Simulation summary

## BeZnO₂ (110) surface (I-42d), t_film = 4.5 Å
DFT (PBEsol) results
ionization energy: 6.34 eV